Calculated properties

compound, case, theory, E_vac − E_F [eV]
PdY5Te4, "(110)-oriented film, ca. 13 Å thick, in the ordered crystal's own setting", hybrid DFT (HSE06), 3.31